{"formula": "Si(ads) on Mo(110) predosed with O to 10.7 atoms per nm²", "case": "1.12 nm² cell", "xc": "optB88-vdW//rev-vdW-DF2", "remark": "the same calculation in rev-vdW-DF2 missed its lab check on clean surfaces; the layer has a lower arrangement that the search missed", "formation energy (against SiH4(g) and H2(g)) [eV]": -0.31, "change in adsorption energy from the clean surface (positive if weaker) [eV]": 0.74}
{"formula": "adsorbed CH₃C(N)NC(CH₂)CHO on Cu(111)", "xc": "rev-vdW-DF2", "remark": "this method missed its lab check", "formation energy (against CH4(g), H2O(g), NH3(g) and H2(g)) [eV]": 7.53}
{"formula": "Al(CH₃CH(CH₂)CH₃) on the Al/Co-terminated CoAl(110) surface", "xc": "rev-vdW-DF2", "remark": "this method missed its lab check", "formation energy (against Al(s), CH4(g) and H2(g)) [eV]": 0.87}
{"formula": "O-covered (10.7 atoms/nm²), Al/Ni-terminated NiAl(110) surface with one H adatom added", "case": "0.94 nm² cell", "xc": "RPBE//rev-vdW-DF2", "remark": "the same calculation in rev-vdW-DF2 missed its lab check on clean surfaces; the surface itself rearranges", "formation energy (against H2(g)) [eV]": -0.24, "change in adsorption energy from the clean surface (positive if weaker) [eV]": -0.06}